First-principles data

BaAs2Te2Se6 [P-1] was studied in HSE06, where its calculated width of the largest electronic gap close to E_F equals 0.964 eV and its calculated energy separation between the highest filled and lowest empty states equals 0.964 eV.
Within HSE06, Mg-site Si in NiAs-type magnesium telluride [P6_3/mmc] (6.25% Si doping) is found to have a calculated width of the largest electronic gap close to E_F of 1.335 eV and a calculated energy separation between the highest filled and lowest empty states of 1.335 eV. When undoped MgTe (phase not stated) is measured, the band gap is 3.6 eV.